DFT results

vdW-DF2 run on Pt5Se7STe2 [P1], middle impurity pair (remark: doubtful: it includes the strain energy of another functional's geometry) finished: interaction energy of the pair (negative for attraction) = 0.057 eV
hybrid DFT (HSE06) run on Hf2Pd2Te7Cl [Cm], dopants on mutually distant sites (remark: doubtful: it includes the strain energy of another functional's geometry) finished: interaction energy of the pair (negative for attraction) = -0.597 eV
PET-MAD-S 1.6 (machine-learned potential) run on CaSb7Te6 [Pm], close pair finished: interaction energy of the pair (negative for attraction) = 0.144 eV
DFT (r2SCAN) run on ZrW6B7 [C2/c], dopants on mutually distant sites (remark: doubtful) finished: interaction energy of the pair (negative for attraction) = 0.017 eV
EAM (force field) run on Ti4TaW13 [P3m1], dopants close together (remark: doubtful: the cells may differ in a second way, such as a distortion that only some of them made, so their differences needn't come from the stated change) finished: interaction energy of the pair (negative for attraction) = -0.131 eV
r2SCAN+SOC run on Mo2Al2B7C [P1], middle impurity pair (remark: doubtful: it includes the strain energy of another functional's geometry) finished: interaction energy of the pair (negative for attraction) = -0.035 eV
MACE-MPA-0 (machine-learned potential) run on Ru4SeCl9Br2 [Pmm2], dopants on mutually distant sites (remark: doubtful: it includes the strain energy of another functional's geometry) finished: interaction energy of the pair (negative for attraction) = -0.073 eV
DFT-PBEsol run on CoSi31 [R3], close pair (remark: doubtful) finished: interaction energy of the pair (negative for attraction) = 0.926 eV
DFT (LDA) run on ReSi5N8 [P1], far pair (remark: doubtful: it includes the strain energy of another functional's geometry) finished: interaction energy of the pair (negative for attraction) = 0.345 eV
DFT-PBEsol run on Y6Sc6ON11 [P1], dopants on mutually distant sites (remark: doubtful: the reference from which the result counts may be unsound) finished: interaction energy of the pair (negative for attraction) = 0.153 eV
SevenNet-l3i5 (machine-learned potential) run on Ta4GeS7 [R3m], middle impurity pair (remark: doubtful: it includes the strain energy of another functional's geometry) finished: interaction energy of the pair (negative for attraction) = 0.635 eV
DFT (r2SCAN) run on IrPt5Pd4Si5 [C2], middle impurity pair (remark: doubtful: the cells may differ in a second way, such as a distortion that only some of them made, so their differences needn't come from the stated change) finished: interaction energy of the pair (negative for attraction) = 0.061 eV